Computed values

* low quartz (SiO$_{2}$), complex formed by a substitutional F impurity at the O site and a substitutional S impurity at the O site, charge 0, spin 1/2, about C1 symmetry, nucleus: F with 1 Si at 1.58 Å, part of the defect, 2.88 Å from the atom with the most spin: hybrid DFT (HSE06) (remark: this charge is never the stable one; in a test radical the isotropic part was over 25% off the all-electron value) smallest-magnitude principal value of the ¹⁹F hyperfine tensor -0.25 MHz, principal fluorine-19 hyperfine coupling of intermediate magnitude -3.86 MHz, largest-magnitude principal value of the ¹⁹F hyperfine tensor -4.02 MHz, A$_{FC}$^core(¹⁹F) 0.32 MHz
* o-HfO$_{2}$ (Pca2$_{1}$, no. 29), complex formed by a substitutional F impurity at the O site and a substitutional Ti impurity at the Hf site, charge -1, spin 1, on the O site with 3 Hf at a mean 2.10 Å, about C1 symmetry, nucleus: F with 1 Ti at 2.20 Å, 2 Hf at 2.20 to 2.23 Å and 1 O at 2.45 Å, part of the defect, 2.2 Å from the atom with the most spin: hybrid DFT (HSE06) (remark: the electron may be partly the host's own; in a test radical the isotropic part was over 25% off the all-electron value) smallest-magnitude principal value of the ¹⁹F hyperfine tensor 2.46 MHz, principal fluorine-19 hyperfine coupling of intermediate magnitude -2.67 MHz, largest-magnitude principal value of the ¹⁹F hyperfine tensor -9.57 MHz, A$_{FC}$^core(¹⁹F) -2.52 MHz
* 4H-SiC (P63mc), S on C's site next to interstitial F, 4H polytype, charge 0, spin 1/2, on the hexagonal site of C, about Cs symmetry, nucleus: F with 3 Si at 1.88 to 1.95 Å, part of the defect, 4.38 Å from the atom with the most spin: hybrid DFT (HSE06) (remark: probably depends on the cell's size; in a test radical the isotropic part was over 25% off the all-electron value) smallest-magnitude principal value of the ¹⁹F hyperfine tensor 1.05 MHz, principal fluorine-19 hyperfine coupling of intermediate magnitude 1.37 MHz, largest-magnitude principal value of the ¹⁹F hyperfine tensor 10.2 MHz, A$_{FC}$^core(¹⁹F) -1.60 MHz
* MgO (Fm-3m), B on Mg's site next to F on O's site, charge +1, spin 1/2, about Cs symmetry, nucleus: F with 5 Mg at 2.00 to 2.20 Å, part of the defect, 2.75 Å from the atom with the most spin: hybrid DFT (HSE06) (remark: in a test radical the isotropic part was over 25% off the all-electron value) smallest-magnitude principal value of the ¹⁹F hyperfine tensor 349 MHz, principal fluorine-19 hyperfine coupling of intermediate magnitude 349 MHz, largest-magnitude principal value of the ¹⁹F hyperfine tensor 435 MHz, A$_{FC}$^core(¹⁹F) -10.7 MHz